Simulation summary

PBEsol predicts that FeRuCe2Si2 (P-4m2, No. 115) has a max. atomic spin moment m_s of 0.276 μB.

HSE06 predicts that MnCdS2 (Cm, No. 8) (uniaxial strain ∥ [010]: -2.4%) has a max. atomic spin moment m_s of 4.404 μB.

PBE predicts that LuMo2Fe10 (Immm) has a max. atomic spin moment m_s of 2.460 μB.

PBE predicts that MnCdTe2 (R3m, No. 160) (uniaxial strain ∥ [11-20]: -0.75%) (remark: not the ground state) has a max. atomic spin moment m_s of 4.302 μB, an energy difference ΔE with respect to the unstrained lattice of 0.221 meV atom⁻¹ and a uniaxial tensile stress (negative in compression) of -0.268 GPa.

r2SCAN predicts that V2SrP4O14 (P-1, No. 2) has a max. atomic spin moment m_s of 1.870 μB.

PW91 predicts that a sheet of Ge2MoCrTe6 (+1% uniaxial strain in its plane, at right angles to a shortest lattice vector) has a max. atomic spin moment m_s of 3.341 μB, an energy difference ΔE with respect to the unstrained lattice of 0.684 meV atom⁻¹ and an in-plane uniaxial stress (+ tensile, − compressive) of 0.510 N/m.

PBE gives zinc chromite (I4_1/amd, No. 141) a max. atomic spin moment m_s of 2.534 μB and a harmonic mean of the directional hole effective masses of 2.429 mₑ.

PBE+U predicts that Ti2NiCuF11 (C2/m, No. 12) has a max. atomic spin moment m_s of 1.850 μB.

HSE06 gives CuIn2SnO6 (P-6m2) (at 20 GPa) a max. atomic spin moment m_s of 0.775 μB.

WC predicts that FeRuIn2O6 (R3, No. 146) has a max. atomic spin moment m_s of 3.552 μB.

r2SCAN gives Ni3Ba4F14 (P-62m, No. 189) a max. atomic spin moment m_s of 1.760 μB.

HSE06 gives VMoSe3S (P3m1) (at 2 GPa) a max. atomic spin moment m_s of 1.103 μB.

PBE gives HfV3O8 (Immm) (at 3 GPa) (remark: doubtful) a max. atomic spin moment m_s of 1.076 μB.

revPBE gives a sheet of SnNiO2Cl2 (uniaxial strain of -0.75% parallel to the shortest primitive vector) a max. atomic spin moment m_s of 1.562 μB, an energy difference ΔE with respect to the unstrained lattice of 0.542 meV atom⁻¹ and an in-plane uniaxial stress (+ tensile, − compressive) of -0.820 N/m.

PBEsol gives AlNiY3S7 (P6_3, No. 173) (FM spin arrangement) a max. atomic spin moment m_s of 1.202 μB.

PBE+U predicts that CsScMnF6 (Imma) has a max. atomic spin moment m_s of 4.670 μB.